Simulation summary

r2SCAN+rVV10 gives As2F2O6Zr in P-3m1, No. 164 (under an applied pressure of 8 GPa) a calculated band gap of 4.4 eV.
HSE06 hybrid DFT predicts that HfPdNiCu intermetallic in Pmmm, No. 47 has a calculated band gap of 0.0 eV.